{"compound": "Ca2Cu3Si2", "space_group": "C2/m", "method": "r2SCAN", "n(Cu 3d) per atom summed over filled states": 9.7, "centroid of the occupied Cu 3d PDOS (E_F = 0) [eV]": -3.62, "n(Si 3p) per atom summed over filled states": 3.7, "centroid of the occupied Si 3p PDOS (E_F = 0) [eV]": -3.25}
{"compound": "Fe₃V₂Ge", "space_group": "P6₃/mmc", "method": "r2SCAN", "n(V 3d) per atom summed over filled states": 3.9, "centroid of the occupied V 3d PDOS (E_F = 0) [eV]": -1.75, "n(Fe 3d) per atom summed over filled states": 6.8, "centroid of the occupied Fe 3d PDOS (E_F = 0) [eV]": -2.80, "n(Ge 4s) per atom summed over filled states": 1.4, "centroid of the occupied Ge 4s PDOS (E_F = 0) [eV]": -9.97}
{"compound": "IrNb3S8", "space_group": "C2/c", "method": "r2SCAN+rVV10", "n(Ir 5d) per atom summed over filled states": 7.4, "centroid of the occupied Ir 5d PDOS (E_F = 0) [eV]": -4.29, "n(Nb 4d) per atom summed over filled states": 4.0, "n(S 3p) per atom summed over filled states": 4.4, "centroid of the occupied S 3p PDOS (E_F = 0) [eV]": -3.83}
{"compound": "C₂₂H₃₆N₆NiO₂S₄", "space_group": "P1̄", "method": "r2SCAN+rVV10", "n(C 2p) per atom summed over filled states": 2.7, "carbon 2p band centre (filled states only, valence band top at zero) [eV]": -6.36, "n(O 2p) per atom summed over filled states": 4.6, "oxygen 2p band centre (filled states only, valence band top at zero) [eV]": -4.95, "n(S 3p) per atom summed over filled states": 4.3, "sulfur 3p band centre (filled states only, valence band top at zero) [eV]": -3.43}
{"compound": "ZnRhCa", "space_group": "Imma", "method": "r2SCAN", "n(Rh 4d) per atom summed over filled states": 8.9, "centroid of the occupied Rh 4d PDOS (E_F = 0) [eV]": -1.96, "n(Zn 3d) per atom summed over filled states": 10, "centroid of the occupied Zn 3d PDOS (E_F = 0) [eV]": -7.26}
{"compound": "Yb₅Si₃", "space_group": "P6₃/mcm", "method": "r2SCAN", "n(Yb 5d) per atom summed over filled states": 1.7, "centroid of the occupied Yb 5d PDOS (E_F = 0) [eV]": -2.53, "n(Yb 4f) per atom summed over filled states": 13.6, "centroid of the occupied Yb 4f PDOS (E_F = 0) [eV]": -0.67, "n(Si 3p) per atom summed over filled states": 3.0, "centroid of the occupied Si 3p PDOS (E_F = 0) [eV]": -1.61}
{"compound": "CuCaSrSi₃", "space_group": "Fmmm", "method": "r2SCAN", "n(Cu 3d) per atom summed over filled states": 9.8, "centroid of the occupied Cu 3d PDOS (E_F = 0) [eV]": -3.47, "n(Si 3p) per atom summed over filled states": 3.5, "centroid of the occupied Si 3p PDOS (E_F = 0) [eV]": -2.83}
{"compound": "Fe3NiAs8", "space_group": "P2/m", "method": "r2SCAN", "n(As 4p) per atom summed over filled states": 3.4, "centroid of the occupied As 4p PDOS (E_F = 0) [eV]": -3.70}
{"compound": "AuPt₆Rh", "space_group": "P4/mmm", "method": "r2SCAN", "n(Rh 4d) per atom summed over filled states": 8.1, "centroid of the occupied Rh 4d PDOS (E_F = 0) [eV]": -2.85, "n(Pt 5d) per atom summed over filled states": 8.9, "centroid of the occupied Pt 5d PDOS (E_F = 0) [eV]": -3.31, "n(Au 5d) per atom summed over filled states": 9.7, "centroid of the occupied Au 5d PDOS (E_F = 0) [eV]": -4.42}
{"compound": "PdSnSb", "space_group": "F-43m", "method": "r2SCAN", "n(Sb 5s) per atom summed over filled states": 1.7, "centroid of the occupied Sb 5s PDOS (E_F = 0) [eV]": -9.36, "n(Sb 5p) per atom summed over filled states": 3.2, "centroid of the occupied Sb 5p PDOS (E_F = 0) [eV]": -3.56}
{"compound": "Ag₃Nd₂CsTe₅", "space_group": "Cmcm", "method": "r2SCAN+rVV10", "n(Cs 5p) per atom summed over filled states": 6.0, "cesium 5p band centre (filled states only, valence band top at zero) [eV]": -8.64, "n(Ag 4d) per atom summed over filled states": 9.9, "silver 4d band centre (filled states only, valence band top at zero) [eV]": -4.28, "n(Nd 5d) per atom summed over filled states": 2.0, "n(Te 5s) per atom summed over filled states": 1.8}
{"compound": "KHTeOF₄", "space_group": "P2₁", "method": "r2SCAN", "n(Te 5p) per atom summed over filled states": 1.6, "tellurium 5p band centre (filled states only, valence band top at zero) [eV]": -4.18, "n(O 2p) per atom summed over filled states": 5.0, "oxygen 2p band centre (filled states only, valence band top at zero) [eV]": -2.54, "n(F 2p) per atom summed over filled states": 5.6, "fluorine 2p band centre (filled states only, valence band top at zero) [eV]": -2.78}
{"compound": "Hf4Ti2Al3C3", "space_group": "C2/c", "method": "r2SCAN", "n(Hf 5d) per atom summed over filled states": 3.0, "centroid of the occupied Hf 5d PDOS (E_F = 0) [eV]": -2.70, "n(Ti 3d) per atom summed over filled states": 2.8, "centroid of the occupied Ti 3d PDOS (E_F = 0) [eV]": -2.12, "n(Al 3p) per atom summed over filled states": 2.3, "centroid of the occupied Al 3p PDOS (E_F = 0) [eV]": -2.39}
{"compound": "GaZnZr₄", "space_group": "I422", "method": "r2SCAN", "n(Ga 4p) per atom summed over filled states": 2.8, "centroid of the occupied Ga 4p PDOS (E_F = 0) [eV]": -2.33}
{"compound": "V4CAs2", "space_group": "Pbam", "method": "r2SCAN", "n(As 4p) per atom summed over filled states": 3.7, "centroid of the occupied As 4p PDOS (E_F = 0) [eV]": -4.55}
{"compound": "C₁₂H₁₃CuNO₃", "space_group": "P1̄", "method": "r2SCAN+rVV10", "n(C 2p) per atom summed over filled states": 2.8, "carbon 2p band centre (filled states only, valence band top at zero) [eV]": -5.41, "n(O 2p) per atom summed over filled states": 4.7, "oxygen 2p band centre (filled states only, valence band top at zero) [eV]": -4.59}